DFT results

DFT (PBEsol) predicts that CsFeGaF6 [P312] has an energy of formation of -2.46 eV/atom.

PET-OMat-S (machine-learned potential) predicts that a Hf-on-Ti substitution (15-fold site) in Co7Nb4Ti2 [R3m] (1/8 substitution) has a substitution energy of -0.01 eV.

DFT (PBEsol) predicts that the (11-20) face of Cu5AgCo [R3m] (t_film = 5.2 Å) has a net moment of 0.26 μB/atom.

mBEEF gives Rb substituting for Ba in Ba2Nb5O9 [P4/mmm] (1 in 4) a density of states within about 0.4 eV of the Fermi level of 0.183 states/eV per atom.

r2SCAN meta-GGA gives the (0 1 0) face of Co2La2Ge2N [C2/m] (t_film = 3.9 Å) a work function of 3.57 eV.

HSE06 hybrid DFT predicts that the (0 1 0) face of Ga5NPAs3 [Cm] (t_film = 7.6 Å) has a mean distance to the nearest neighbour of 2.197 Å, a distance between the film's outermost nuclei of 6.535 Å and a shortest distance between two atoms of 1.870 Å.

HSE03+SOC gives the (1 0 0) face of MgCaGe [Pnma] (t_film = 14.8 Å) a computed band gap of 0.32 eV.

HSE06 hybrid DFT predicts that the (001) surface of LiScF4 [I41/a] (12.5 Å film) has an ionization energy of 10.83 eV.

HSE06 hybrid DFT predicts that Hg3Cd3S5Se [P1] has a computed widest gap near the Fermi level of 1.042 eV and a computed gap between filled and empty levels of 1.042 eV.

GW (G₀W₀@r2SCAN) gives P substituting for N in pyrite-type GeN2 [Pa-3] (1 in 16) a computed widest gap near the Fermi level of 2.849 eV and a computed gap between filled and empty levels of 2.849 eV.

v2-sregTM gives ZrHfN2 [Pmmn] a density of states within about 0.4 eV of the Fermi level of 0.254 states/eV per atom.

r2SCAN+D3(BJ) predicts that the (1 0 0) face of scandium aluminate perovskite [Pnma] (t_film = 7.8 Å) has an electron affinity of 2.96 eV.

DFT (PBEsol) predicts that the (1 0 0) face of Nb2ZrC2 [Immm] (t_film = 6.4 Å) has a surface energy of 3.41 J/m2.

DFT (PBEsol) gives Ca3Ga2Ge4 [C2/m] a volume of 21.6 Å³/atom.

DFT (PBEsol) predicts that a Nb-on-W substitution in sodium tungstate [I41/amd] (1/4 substitution) has a net spin moment of the cell of 1 μB and a largest spin moment on one atom of 0.180 μB.

DFT (PBEsol) gives La4Ru4SnGeSi2 [I4mm] a density of states within about 0.4 eV of the Fermi level of 0.715 states/eV per atom, a shear modulus (Hill average) of 36.81 GPa, a Young's modulus (Hill average) of 95.37 GPa, a highest zone-centre vibration of the computed cell of 343.2 cm⁻¹, an energy of mixing from La2Ru2GeSi and La2Ru2SnSi in the P4mm structure of 8.099 meV/atom and a Poisson's ratio (Hill average) of 0.295.

DFT (PBEsol) gives Ta substituting for Zr (4-fold site) in Zr4GaC2 [Cmcm] (1 in 24) a density of states within about 0.4 eV of the Fermi level of 0.507 states/eV per atom.

r2SCAN+D3(BJ)-ATM gives In2BaTe4 [P4/nbm] a hole mass (harmonic mean over directions) of 0.327 m_e.

HSE06 hybrid DFT gives a two-dimensional structure of molybdenum dichloride dioxide [Pmc21] (1 layer thick) a computed smallest direct gap of 3.375 eV.

optPBE-vdW predicts that Ni3Sc2Y [P4/mmm] (remark: doubtful: it includes the strain energy of another functional's geometry) has an energy of formation of -0.50 eV/atom.

HSE06 hybrid DFT gives a Cd-on-In substitution (6-fold site) in In3S4 [I41/amd] (1/12 substitution) a substitution energy of -0.96 eV.

DFT (PBEsol) gives a Mn-on-Rh substitution in Pd7Rh [Fm-3m] (1/4 substitution) a substitution energy of -0.89 eV.

SevenNet-0+D3(BJ) (machine-learned potential) predicts that a neutral vacancy on the W sublattice (next to 6 S) in WSTe [P-6m2] (24-atom host supercell, chemical potentials taken from the elemental phases) has a defect formation energy of 3.30 eV.

DFT (PBEsol) gives Nb3WMo8 [Immm] a density of states within about 0.4 eV of the Fermi level of 0.533 states/eV per atom, a shear modulus (Hill average) of 111.3 GPa, a Young's modulus (Hill average) of 292.1 GPa, a Poisson's ratio (Hill average) of 0.312, a longitudinal speed of sound in a polycrystal of 6.158 km/s and a transverse speed of sound in a polycrystal of 3.219 km/s.